First-principles data

At the r2SCAN meta-GGA level, the (001) surface of CsCuGeS4 [P42/mnm] shows a surface energy of 0.15 J/m2.